Calculated properties

* Al2PAs in P-4m2, -2.4% uniaxial strain along [001]: r2SCAN mean transverse strain 0.805 %
* TiPt4Al in Cmmm: PET-MAD-S 1.6 (machine-learned potential) volume 15.2 Å³ per atom